DFT results

PBEsol on r2SCAN+rVV10 geometries gives a (111) superlattice composed of the perovskites SrTiO3 and CaHfO3 (2 and 2 cation planes in turn, stress-free, space group R3, pseudocubic axes a ≤ b ≤ c) (remark: this method missed its lab check) an optical permittivity along a of 5.07, an optical permittivity along b of 5.07 and an optical permittivity along c of 5.08.
r2SCAN+rVV10//rev-vdW-DF2 predicts that an adlayer of atomic N on Al-terminated Al3Ti(110) (1.4 nm² cell) (remark: not checked against measurements; the surface itself rearranges; lies above a mixture of thinner and denser layers in rev-vdW-DF2; may be far too high, as forms that rebuild the surface were set aside) has a mean formation energy per adsorbate (10.7 per nm², against N2(g)) of -1.64 eV and a mean formation energy per adsorbate (13.6 per nm², against N2(g)) of -1.63 eV.